Nb6NiAu (Pm-3, #200), neutral Au-site vacancy (V_Au), calculated in a cell of 32 atoms by HSE06 -> DOS within ~0.4 eV of E_F 0.884 states/eV per atom